DFT results

PBEsol+SOC run on (100) FePd2Cu surface (space group I4/mmm), film thickness 5.8 Å finished: work function Φ = 4.83 eV
v2-sregTM run on (0001) RhNi3 surface (space group P6_3/mmc), film thickness 4.1 Å finished: work function Φ = 5.11 eV
r2SCAN+D3(BJ) run on (001) Sr4Ag surface (space group I4/m), film thickness 6.0 Å finished: work function Φ = 2.78 eV
HSE06 hybrid DFT run on TiRu2Ni3Al4, film, in (110) orientation,, ~8 Å thick, outermost Al replaced by Ag finished: work function Φ = 4.56 eV
HSE06 hybrid DFT run on Hf5NbRh4 (space group P4/mmm), (110) surface, 9.3 Å film finished: work function Φ = 4.13 eV
r2SCAN meta-GGA run on (10-11) PtAg2 surface (space group P-3m1), film thickness 4.6 Å finished: work function Φ = 4.90 eV
DFT (PBEsol) run on Ta5W4 (space group I4/mmm), (110) surface, 13.7 Å film finished: work function Φ = 4.87 eV
DFT-LDA run on (10-10) Ti3Ir2Ge3 surface (space group P-62m), film thickness 12.2 Å finished: work function Φ = 4.88 eV
r2SCAN meta-GGA run on (100) BaMg2AuZn surface (space group I4mm), film thickness 4.5 Å finished: work function Φ = 2.60 eV
HSE06 hybrid DFT run on (001) Y4Ga2N surface (space group I4/mmm), film thickness 7.4 Å finished: work function Φ = 2.83 eV
WC run on MgPd2Sb (space group Fm-3m), (110) surface, 6.8 Å film finished: work function Φ = 4.49 eV
DFT (PBEsol) run on (110) Ti3Au5 surface (space group P4/mmm), film thickness 7.2 Å finished: work function Φ = 4.59 eV